First-principles data

BaCa3S4 [Cmmm, orthorhombic] by DFT-HSE06 => formation energy -2.24 eV per atom
InAl5P2As4 [P3m1] by DFT (LDA) => formation energy -0.44 eV per atom
Sc2SnSb [Cmcm] by r2SCAN-L => formation energy -0.82 eV per atom
NiAgF4 [Cmmm] by DFT-HSE06 => formation energy -1.77 eV per atom
NbMnFe [Imma, orthorhombic] by SOGGA (remark: doubtful: it includes the strain energy of another functional's geometry) => formation energy -0.20 eV per atom
Ir8Li3MgGe4 [I4/mmm, tetragonal] by optB88-vdW (remark: doubtful: it includes the strain energy of another functional's geometry) => formation energy -0.18 eV per atom
Hf3CoNi2Si3 [P3m1] by DFT-r2SCAN => formation energy -0.29 eV per atom
TaNbIr [Fmmm] by DFT-r2SCAN => formation energy -0.45 eV per atom